crystal  symmetry  system  theory  remark  result
Co2P (dicobalt phosphide)  P-62m  Zn atom occupying a Co lattice site (4-fold site), 1/18 substitution  DFT (PBEsol)  -  lattice constant a 5.754 Å; c-axis lattice parameter 3.295 Å; average distance from the impurity site to the 4 nearest atoms 2.364 Å; relative variation of the volume per atom 1.463 %
NaAlP2S6  Fdd2  As substituting for S (site 2 of 3), 1 in 24  DFT (PBEsol)  -  net spin magnetization integrated over the cell 1 μ_B; highest spin moment of any atom 0.328 μ_B
Mg4MnSTe4  I-4  (100) surface, 4.9 Å film  r2SCAN meta-GGA  -  highest spin moment of any atom 4.474 μ_B
SrCuCrS3  P21/m  F atom occupying a S lattice site (next to 3 Cr), 16.7% F doping  TM  -  net spin magnetization integrated over the cell 7 μ_B; highest spin moment of any atom 3.396 μ_B
TiIrCoAl  P4mm  Cu substituting for Ir, 1 in 8  mBEEF  doubtful: it includes the strain energy of another functional's geometry  substitution energy E_sub 1.26 eV
Cd5Zn3S3Se5  P3m1  -  HSE06 hybrid DFT  -  E_f -0.77 eV/atom
Zr5Sb3  P63/mcm  neutral antisite Sb on the Zr sublattice (5-fold site), 48-atom supercell  r2SCAN meta-GGA  -  electronic DOS in a window of about ±0.4 eV centered on the Fermi energy 0.656 states/eV per atom
Ta2Co3Cu3 (010)  Cm  t_film = 9.0 Å  HISS  doubtful: it includes the strain energy of another functional's geometry  surface energy σ 2.73 J/m^2